At the PBE0 level, stillwellite-type BaBPO5 shows an ε_s of 8.0.

According to DFT-r2SCAN, BaSi4O9 (P-6c2) has an ε_s of 7.9.

At the DFT-r2SCAN level, calcium scandium oxide (CaSc2O4) (Pnma) shows an ε_s of 20.0.

At the DFT-r2SCAN level, CsNbSBr4 (C2) shows an ε_s of 6.5.

According to DFT-HSE06, Ca3MoO6 (P21/c) has an ε_s of 34.3.

According to DFT-HSE06, nickel vanadium oxide (Ni2V4O9) (Cc) has an ε_s of 19.1.

At the r2SCANh level, Ba(IO3)2 (C2/c) shows an ε_s of 9.4.

According to r2SCANh, BaAl(BO3)F2 (P-62c) has an ε_s of 8.7.

According to r2SCAN+U, with HSE06's ε∞, MgFeVMo3O14 (P1) has an ε_s of 10.2.

At the r2SCANh level, Be2SnGeP4 (I-4) shows an ε_s of 10.8.

According to PBE0, barium lutetium oxide (BaLu2O4) (Pnma) has an ε_s of 17.2.

According to r2SCAN+D4, beta-GeSe2 (P21/c) has an ε_s of 7.5.

According to r2SCANh, ErCuO2 (R-3m) has an ε_s of 9.7.

At the r2SCAN0 level, strontium gallium oxide (Sr3Ga4O9) (Cmm2) shows an ε_s of 8.7.

According to PBE0, thortveitite (Sc2Si2O7) has an ε_s of 9.4.

According to DFT-HSE06, calcium thulium oxide (CaTm2O4) (Pnma) has an ε_s of 28.8.

At the r2SCANh level, Na2ZnSiO4 (Pc) shows an ε_s of 5.7.

According to r2SCAN+rVV10, K3SbS3 (P213) has an ε_s of 7.6.

According to HSEsol, magnesium cadmium sulfide (Mg3CdS4) (P-43m) has an ε_s of 6.7.

According to r2SCANh, radium titanium oxide (RaTi6O13) (P-1) has an ε_s of 43.7.

At the HSEsol level, Na3AlAs2 (Ibam) shows an ε_s of 16.0.

According to DFT-HSE06, Al2Si2O7 (C2/c) has an ε_s of 6.3.

According to r2SCANh, lutetium molybdenum oxide (Lu2MoO6) (C2/c) has an ε_s of 17.4.

According to r2SCAN+rVV10, scandium indium sulfide (ScInS3) (I41/amd) has an ε_s of 12.8.